Computed values

| Crystal | Symmetry | System | Method | Remark | Result |
|---|---|---|---|---|---|
| AlGa2B2P5 | Imm2 | - | DFT (PBEsol) | - | ΔH_f -0.29 eV per atom |
| ZrGa2 | P6/mmm | +1.5% shear deformation between [0001] and [11-20] | r2SCAN+SOC | - | D(E) averaged from about 0.2 eV below to about 0.2 eV above E_F 0.166 states/eV per atom; strain energy E_s 1.045 meV atom⁻¹; stress in shear 1.259 GPa |
| Ta2NbRu | P4/mmm | -1.5% biaxial strain in the (100) plane | PET-OMAD-S (machine-learned potential) | - | strain energy E_s 7.067 meV atom⁻¹; average in-plane stress (σ_xx + σ_yy)/2 (tensile > 0) -4.826 GPa |
| Ti3Ru | P4/mmm | - | AM05 | - | volume per atom 15.4 Å³/atom |
| AlSiCN | P3m1 | biaxial ε_∥ = +1.5%, (11-20) plane | HSE06 hybrid DFT | - | calculated E_g 4.26 eV |
| CsPb2F5 | I4/mmm | under uniaxial strain of +0.8% in the [100] direction | DFT (PBEsol) | without LO-TO splitting | ω_max(Γ) 317 cm⁻¹ |
| In3N2 | R-3m | - | rVV10 | - | B_0 89 GPa |
| KMgTlF4 | I4mm | - | DFT (PBEsol) | - | B_0 48 GPa |
| Mg2Si2P3As | C2 | - | PET-OMat-S (machine-learned potential) | - | polycrystalline shear modulus in the Voigt-Reuss-Hill approximation 31.79 GPa; isotropic Young's modulus in the Voigt–Reuss–Hill (VRH) scheme 82.37 GPa; Poisson's ratio (Voigt–Reuss–Hill average) 0.296; longitudinal sound speed in the polycrystalline material 6.508 km s⁻¹; isotropic aggregate V_S 3.505 km s⁻¹; Debye temperature from elastic wave velocities 416.6 K |
| CsScTe2 | P63/mmc | - | HSE06 hybrid DFT | - | lowest optical phonon frequency at Γ (imaginary shown as negative) 29.44 cm⁻¹ |
| Li2LaAlO4 | I-42m | - | GAM | - | static dielectric constant 16.5 |
| TaAg2Cu3 | P4mm | at a pressure of 16 GPa | DFT (PBEsol) | without LO-TO splitting | ω_max(Γ) 272 cm⁻¹ |
| MgZn8 | I4/mmm | - | WC | - | D(E) averaged from about 0.2 eV below to about 0.2 eV above E_F 0.279 states/eV per atom |
| In3AlP3As | Cm | - | r2SCAN meta-GGA | without LO-TO splitting | ω_max(Γ) 412 cm⁻¹ |
| cubic inverse perovskite Ca3GeO | - | under uniaxial strain of +1.5% in the [001] direction | DFT (PBEsol) | - | lowest optical phonon frequency at Γ (imaginary shown as negative) 100.2 cm⁻¹ |
| Ti2SiC | P4/mmm | under uniaxial strain of -0.5% in the [100] direction | DFT (PBEsol) | - | D(E) averaged from about 0.2 eV below to about 0.2 eV above E_F 0.213 states/eV per atom; average band velocity magnitude at E_F 3.316 10⁵ m/s; strain energy E_s 0.215 meV atom⁻¹; σ (uniaxial, tension positive) -1.052 GPa |
| In2SnBi2 | C2/m | biaxial ε_∥ = +1%, (100) plane | DFT (PBEsol) | doubtful | D(E) averaged from about 0.2 eV below to about 0.2 eV above E_F 0.462 states/eV per atom; strain energy E_s 1.142 meV atom⁻¹ |
| Cu3Au3Ga2 | Fmmm | - | WC | - | D(E) averaged from about 0.4 eV below to about 0.4 eV above E_F 0.319 states/eV per atom |
| PdV | Pm-3m | - | HSEsol | doubtful | spin polarization around the Fermi energy 42.87 % |
| AuIrS2 | R-3m | -1% uniaxial strain along [0001] | r2SCAN meta-GGA | - | volume per atom 19.2 Å³/atom |
| SrAl4O7 | C2/c | +2% (001) biaxial strain, out-of-plane dimension fixed | r2SCAN meta-GGA | - | strain energy E_s 8.241 meV atom⁻¹; average in-plane stress (σ_xx + σ_yy)/2 (tensile > 0) 4.803 GPa |
| CsZnBiF6 | P312 | biaxial ε_∥ = -1.5%, (10-10) plane | r2SCAN meta-GGA | without LO-TO splitting | ω_max(Γ) 438 cm⁻¹ |
| Ni2VSi3 | P-4m2 | - | r2SCAN+rVV10 | - | volume per atom 13.1 Å³/atom |
| CoCu5 | P4/mmm | - | DFT (PBEsol) | - | B_0 178 GPa |